K2PbBr6 in P4/mnc by PBE+D3(BJ) -> electron effective mass 0.38 m_0
ordered Sc0.8In0.2N in C2/m, monoclinic by PBEsol -> electron effective mass 0.41 m_0
Pb3CdSe4 in C2/m, monoclinic, -1.5% (100) biaxial strain by PBE -> electron effective mass 0.20 m_0
WMoO6, sheet by revTPSS -> electron effective mass 0.53 m_0
w-BN, under uniaxial strain of -2.4% in the [1-100] direction by PBE -> electron effective mass 0.42 m_0
ScCu2InO4 in P2/m, +1% biaxial strain in the (001) plane by mBJ -> electron effective mass 0.72 m_0
ordered Al0.5Ga0.5N in P3m1, trigonal by rSCAN -> electron effective mass 0.24 m_0
Ga2AlAs3 in P-4m2, tetragonal, +4.5% (110) biaxial strain by PBE+D3(BJ) (remark: doubtful: the gap is so narrow that the bands may be inverted) -> electron effective mass 0.03 m_0
ordered Ge1.5Sn1.5N4 in Pm, monoclinic by PBEsol -> electron effective mass 0.16 m_0
SiO2 in I4/mmm, +1.5% biaxial strain in the (001) plane by r²SCAN -> electron effective mass 0.61 m_0; vs experimental value: SiO2 (amorphous): electron mass 0.5 m_e (film, tunnelling effective mass, thermally grown thin oxide, Fowler-Nordheim tunnelling)
SrCaCd4As4 in C2/m by r²SCAN -> electron effective mass 0.07 m_0
MoSeTe in P63mc, hexagonal by GLLB-SC -> electron effective mass 0.49 m_0
Mg2CdCaS4 in Cm, monoclinic by PBEsol -> electron effective mass 0.25 m_0
NbVO5 in Cm, monoclinic by r²SCAN -> electron effective mass 1.47 m_0
Ca3WO6 in R-3, rhombohedral by WC -> electron effective mass 1.52 m_0
ordered In0.75Al0.25P in R3m, rhombohedral by PBEsol -> electron effective mass 0.08 m_0
Ag2TaNbO6 in R3 by PBE -> electron effective mass 0.85 m_0
SnSi5C6 in P3m1, trigonal, at p = 4.5 GPa by PBEsol -> electron effective mass 0.41 m_0
RbGaF4 in I-4m2, tetragonal by revPBE -> electron effective mass 0.72 m_0
Ruddlesden-Popper Sr2ZrO4, under uniaxial strain of -0.8% in the [001] direction by PBEsol (remark: doubtful) -> electron effective mass 0.52 m_0
Li3PS4 in I-42m, at 5 GPa by PBE (remark: doubtful) -> electron effective mass 0.59 m_0
Al4P3As in R3m, +4.5% shear strain between [0001] and [11-20] by r²SCAN -> electron effective mass 0.34 m_0
ordered MoS0.5Se1.5 in P-3m1, trigonal by r2SCAN+D3(BJ) -> electron effective mass 0.65 m_0
ordered InGa0.5Al0.5O3 in Cm, monoclinic, +2% (001) biaxial strain by PBEsol -> electron effective mass 0.21 m_0